{"compound": "NaAgAl2S4", "space_group": "I-4", "method": "HSEsol", "calculated least direct gap [eV]": 3.76, "density [g/cm³]": 3.02, "energy above competing phases [meV/atom]": 12}
{"compound": "CoK2O3", "space_group": "Cmcm, #63", "method": "r²SCAN", "largest atomic moment [μB]": 2.75, "magnetisation [T]": 0.00, "lead of parallel spins over the best other order [meV per magnetic atom]": -390}
{"compound": "Ba2ZnIrO6", "space_group": "Fm-3m", "method": "r²SCAN", "largest atomic moment [μB]": 1.12, "magnetisation [T]": 0.00, "lead of parallel spins over the best other order [meV per magnetic atom]": -50}
{"compound": "LuSI", "space_group": "Pmmn, #59", "method": "r²SCAN+rVV10", "magnetic moment [μB per atom]": 0.00}
{"compound": "CrCoO4", "space_group": "Cmcm, #63", "method": "r²SCAN", "largest atomic moment [μB]": 2.48, "magnetisation [T]": 0.00, "lead of parallel spins over the best other order [meV per magnetic atom]": -10}
{"compound": "PtFe4", "space_group": "R-3m, #166", "method": "r²SCAN", "volume [Å³ per atom]": 12.7}
{"compound": "KSiB3", "space_group": "R-3m, #166", "method": "r²SCAN", "electronic permittivity by r2SCAN": 7.41}
{"compound": "gadolinium orthoferrite (FeGdO3)", "method": "r²SCAN", "density [g/cm³]": 7.56, "cohesive energy [eV/atom]": 6.20, "experiment": "density = 7.52 g/cm³ (orthorhombic perovskite)"}